{"formula": "SiH3SiH2 adsorbed on Ni/Si-terminated NiSi(111) precovered with 1.9 (Cp) per nm²", "case": "1.54 nm² cell", "xc": "RPBE//rev-vdW-DF2", "remark": "the same calculation in rev-vdW-DF2 missed its lab check on clean surfaces", "formation energy (against SiH4(g) and H2(g)) [eV]": -0.38}
{"formula": "dissociative attachment process e + (CF3)2CO → F + CF3C(O)CF2⁻ in the gas phase", "case": "parent molecule: hexafluoroacetone", "xc": "B2GP-PLYP-D3(BJ)//ωB97X-D3(BJ)", "remark": "not checked against measurements", "thermochemical threshold energy at 0 K [eV]": 2.27}
{"formula": "BO adsorbate on the Al/Sc-terminated Al3Sc(111) facet", "xc": "rev-vdW-DF2", "remark": "this method missed its lab check", "formation energy (against BH3(g), H2O(g) and H2(g)) [eV]": -1.66}
{"formula": "MoP (molybdenum phosphide)", "sg": "P-6m2, #187", "case": "ruthenium at the molybdenum position (Ru(Mo)), element-rich limits at μi = μi(pure element) or where a vacancy formation energy reaches zero, other compounds neglected", "xc": "optB86b-vdW on r2SCAN geometries", "remark": "not checked against measurements", "solution energy (Mo-rich, Ru from bulk Ru) [eV]": 0.92, "solution energy (P-rich, Ru from bulk Ru) [eV]": -0.45}
{"formula": "dehydrated amorphous SiO2 with strained, exposed Si sites and 1.4 free OH/nm²", "case": "surface Si atom (bonded to 3 O, and to C of the adsorbate; 1.2 Å below the adsorbate-free surface's top heavy atom) beside reacted C2H4 (inserted into a surface Si-O bond), areal coverage of 0.69 per square nanometer", "xc": "r2SCAN+rVV10", "remark": "one small patch, and a learned potential made the glass; the surface is metastable, as it has a lower form; other products may be lower", "shortest bond length Si-O [Å]": 1.64, "longest bond length Si-O [Å]": 1.67, "bond length Si-C (to the adsorbate) [Å]": 1.85}
{"formula": "Mo3Si", "sg": "Pm-3n", "case": "(100) surface, outer planes as cut: Mo/Mo2Si/Mo/Mo2Si at depths of 0.0/1.2/2.4/3.7 Å", "xc": "optB88-vdW//rev-vdW-DF2", "remark": "not checked against measurements", "work function [eV]": 4.25}
{"formula": "gas-phase dissociative electron attachment e⁻ + Rh(Me-amd)(CO)2 → Rh(Me-amd)(CO)⁻ + CO", "case": "Me-amd: N,N'-dimethylacetamidinato", "xc": "ωB97M-V//ωB97X-D3(BJ)", "remark": "not checked against measurements", "thermochemical threshold energy at 0 K [eV]": 0.97}
{"formula": "SrRuO3/t-BaTiO3 (P4mm)/SrRuO3 (001) junction with SrO-terminated electrodes at zero bias (short circuit)", "case": "9 cation planes thick, ending in TiO2, cubic perovskite SrRuO3 strained to fit the film, abrupt single-domain model, polarity named as it started, at the interface that the polarization points toward", "xc": "r2SCAN+rVV10", "remark": "not checked against measurements; the film lost most of its polarization as it relaxed", "areal density of contacts from the film's Ti to the electrode's Sr [per nm²]": 25.4, "shortest length of contacts from the film's Ti to the electrode's Sr [Å]": 3.39, "mean length of contacts from the film's Ti to the electrode's Sr [Å]": 3.39, "areal density of contacts from the film's Ba to the electrode's Sr [per nm²]": 6.4, "shortest length of contacts from the film's Ba to the electrode's Sr [Å]": 3.91, "mean length of contacts from the film's Ba to the electrode's Sr [Å]": 3.91}
{"formula": "amorphous InZnO_x (In/Zn = 1/1)", "case": "O atom (bonded to 3 In and 1 Zn; 3.41 Å from the defect) at interstitial H (charge +1; as a hydroxyl; nearest metals Zn at 2.3 Å, Zn at 2.5 Å, In at 2.6 Å, Zn at 2.9 Å and In at 2.9 Å)", "xc": "r²SCAN", "remark": "not checked against measurements; a learned potential made the glass; without the cell's charged background, about 0.2 eV higher per unit of positive charge; with the core hole its sign may differ", "initial-state O 1s binding-energy shift (relative to its element's mean in the defect-free film) [eV]": 0.28, "initial-state O 1s binding-energy shift (relative to the same atom without the defect) [eV]": 0.00}
{"formula": "SiF2(OH)2 → SiF2(OH) + OH (gas phase)", "xc": "r2SCAN-D4//ωB97X-D3(BJ)", "remark": "not checked against measurements", "bond dissociation energy at 0 K [eV]": 5.67}
{"formula": "isolated Cs⁰–Re⁰ atom pair", "case": "head-on approach along the lowest potential curve found, at the stated c.m. energy", "xc": "scalar-relativistic MP2", "remark": "not checked against measurements", "distance of closest approach (at 300 eV) [Å]": 1.022, "distance of closest approach (at 1000 eV) [Å]": 0.763, "distance of closest approach (at 3000 eV) [Å]": 0.562}
{"formula": "amorphous In-Ga oxide (In:Ga = 1:1)", "case": "Ga atom (bonded to 4 O; 3.52 Å from the defect) at an O vacancy holding one H (charge +1; as H on metal; the missing O was bonded to 2 In and 1 Ga; nearest metals In at 1.8 Å, In at 2.0 Å, Ga at 2.8 Å, In at 3.6 Å and Ga at 3.7 Å)", "xc": "r²SCAN", "remark": "not checked against measurements; a learned potential made the glass; includes a lasting rearrangement of the glass; without the cell's charged background, about 0.2 eV higher per unit of positive charge; with the core hole its sign may differ", "initial-state Ga 1s binding-energy shift (relative to its element's mean in the defect-free film) [eV]": -0.35, "initial-state Ga 1s binding-energy shift (relative to the same atom without the defect) [eV]": -0.11}
{"formula": "clean GaN(11-20) surface", "case": "reaction Mg (adatom) + Ga (top layer) → Mg (top layer) + Ga (adatom) (an adatom's exchange into the top layer), 1.14 nm² supercell", "xc": "ωB97M-V//r2SCAN+rVV10", "remark": "not checked against measurements", "activation barrier [eV]": 0.67, "reverse barrier [eV]": 1.50}
{"formula": "gas-phase abstraction Mo((CH3)3CN)2(N(CH3)2)2 + H → Mo(CH3C(CH2)(CH3)N)((CH3)3CN)(N(CH3)2)2 + H2", "xc": "transition-state theory with Eckart tunneling on PW6B95-D3(BJ)//ωB97X-D3(BJ)", "remark": "not checked against measurements", "log10 of the rate constant in cm³ molecule⁻¹ s⁻¹ (100 °C, high-pressure limit)": -14.8, "log10 of the rate constant in cm³ molecule⁻¹ s⁻¹ (200 °C, high-pressure limit)": -13.9, "log10 of the rate constant in cm³ molecule⁻¹ s⁻¹ (300 °C, high-pressure limit)": -13.3, "log10 of the rate constant in cm³ molecule⁻¹ s⁻¹ (400 °C, high-pressure limit)": -12.8}
{"formula": "2H-AlN", "case": "iridium at the aluminum position (Ir(Al)), most stable geometry for each charge state", "xc": "DD-r2SCAN", "remark": "not checked against measurements", "relaxation volume (charge +2, Fermi level at the valence band top) [Å³]": 4.3, "relaxation volume (charge +2, Fermi level at the conduction band bottom) [Å³]": 18.4, "slope of the formation energy with tensile biaxial strain in the (001) plane (charge +2, Fermi level at the valence band top) [meV/%]": 42, "slope of the formation energy with tensile strain under uniaxial stress along [100] (charge +2, Fermi level at the valence band top) [meV/%]": 15}
{"formula": "dissociation of adsorbed MoO2Cl2 into adsorbed MoOCl2 and O on CH3-precovered Mo(110) (7.1 CH3 per nm²)", "case": "supercell area of 1.12 nm²", "xc": "r2SCAN+rVV10//rev-vdW-DF2", "remark": "the same calculation in rev-vdW-DF2 missed its lab check on clean surfaces' barriers; the saddle has no imaginary mode on a rigid slab", "activation barrier from the adsorbed reactant [eV]": 0.23, "energy of the transition state relative to the gas-phase reactant [eV]": -3.13, "energy of the transition state less that on the clean surface, both relative to the gas [eV]": 2.08}
{"formula": "silicon-rich hydrogenated amorphous silicon nitride (SiN:H) with 13% H (modelled as Si52N56H16)", "case": "reaction Si-N + HF → Si-F + H-N of one molecule with one Si-N bond, at one 1.79 Å bond picked for a low product, with the attacked Si bonded to 3 N and 1 Si, and the leaving N to 3 Si at angles of 111° and 128° to the bond, before the molecule comes", "xc": "r2SCAN+rVV10", "remark": "the glass is a bond-switching model", "Bader charge of the attacked Si [e]": 1.93, "Bader charge of the leaving N [e]": -2.28}
{"formula": "a-Al2O3 (7.2 OH/nm²)", "case": "butylamine adsorbed, 1.11 nm² supercell, gas pressure 10 Pa", "xc": "transition-state theory on optB88-vdW//r2SCAN+rVV10", "remark": "not checked against measurements; one patch of a glass that a learned potential made; the slab has a lower form", "log10 of the equilibrium fractional coverage by the intact molecule, ignoring reactions (250 °C)": 0.0}
{"formula": "In2O3 in the amorphous phase", "case": "O atom (bonded to 3 In; 2.92 Å from the defect) at an O vacancy holding one H (charge +1; as H on metal; the missing O was bonded to 3 In; nearest metals In at 1.6 Å, In at 2.2 Å, In at 2.4 Å, In at 3.1 Å and In at 3.8 Å)", "xc": "r²SCAN", "remark": "such values missed their lab check; a learned potential made the glass; includes a lasting rearrangement of the glass", "quadrupole coupling C_Q of ¹⁷O [MHz]": 4.21, "field-gradient asymmetry η": 0.13}
{"formula": "F on O's site in a stack of amorphous SiO2 between Mo(110) electrodes with 1.8 more O per nm²", "case": "9.1 Å from the electrode's outer plane at interface 1, in the amorphous SiO2, at a site bonded to 2 Si, 8.9×10¹³ per cm²", "xc": "LAK", "remark": "one site in one model; another charge is nearly as low", "charge state at the electrode's Fermi level [e]": 0.00, "number of Bader electrons that the electrode gains from the defect": -0.03, "Bader charge of the F atom [e]": -0.88}
{"formula": "slab model of the orthorhombic Pca21 HfO2 (111) surface (free-standing, 6 cation layers)", "case": "c as the polar axis, negative surface decorated with H⁺ and positive surface with OH⁻, 2 of each per 1×2 cell of area 90 Å²", "xc": "r2SCAN+rVV10", "remark": "not checked against measurements", "mean bond length of O bound to 2 cations (at the polarization's negative face) [Å]": 2.00, "mean Bader charge of O bound to 2 cations (at the polarization's negative face) [e]": -1.28, "mean bond length of O bound to 3 cations (at the polarization's negative face) [Å]": 2.14, "mean Bader charge of O bound to 3 cations (at the polarization's negative face) [e]": -1.33, "mean bond length of O bound to 4 cations (at the polarization's negative face) [Å]": 2.17, "mean Bader charge of O bound to 4 cations (at the polarization's negative face) [e]": -1.33}
{"formula": "isolated Kr⁰–Te⁰ atom pair", "case": "lowest electronic state found, relative to the separated-atom limit", "xc": "scalar-relativistic PBE0", "remark": "not checked against measurements", "interaction energy (1.3 Å apart) [eV]": 75.09, "interaction energy (1.4 Å apart) [eV]": 51.83, "interaction energy (1.5 Å apart) [eV]": 35.64, "interaction energy (1.6 Å apart) [eV]": 24.41, "interaction energy (1.8 Å apart) [eV]": 11.37, "interaction energy (2 Å apart) [eV]": 5.315}
{"formula": "(0001)-oriented graphite", "case": "one impact of a neutral 36 eV Ar atom, incident along the normal, aimed at a point 0.1 Å from the highest C atom, on a line that passes 0.10 Å from C at the top and 1.36 Å from C at the top, slab at 0 K", "xc": "r2SCAN molecular dynamics", "remark": "one trajectory, not a mean", "kinetic energy of the atoms that stay (at the run's end, after 163 fs) [eV]": 12.88, "gain in potential energy (at the run's end, after 163 fs) [eV]": 10.37, "energy carried off by the damping that stands for the surrounding solid (at the run's end, after 163 fs) [eV]": 5.00}
{"formula": "adsorbate-free Rh (111) facet", "case": "N atom (in C8H24N4Ta; bonded to 2 C and Ta; N-C 1.44 Å, N-Ta 2.06 Å) of reacted Ta(NMe2)5 (split into C8H24N4Ta (on Rh) and C2H6N (on Rh)), areal coverage of 1.01 per square nanometer", "xc": "r2SCAN on r2SCAN+rVV10 geometries", "remark": "other products may be lower", "Bader charge of N (ground state) [e]": -1.25}